DFT results

TiMo (No. 221), substitutional tantalum on the molybdenum site (Ta_Mo), on 1 of 16 sublattice sites / GGA-PBE (remark: doubtful: it includes the strain energy of another functional's geometry) / energy of substitution: 0.19 eV
AgAl3 (No. 12), substitutional cadmium on the silver site (Cd_Ag), on 1 of 9 sublattice sites / r²SCAN (remark: doubtful: it includes the strain energy of another functional's geometry) / energy of substitution: 0.42 eV
TaMo4 (I4/m), Hf substituting for Ta, 1 in 5 / optB88-vdW (remark: doubtful: it includes the strain energy of another functional's geometry) / energy of substitution: 0.15 eV
orthorhombic RuB2, substitutional cobalt on the ruthenium site (Co_Ru), on 1 of 8 sublattice sites / r²SCAN / energy of substitution: 1.08 eV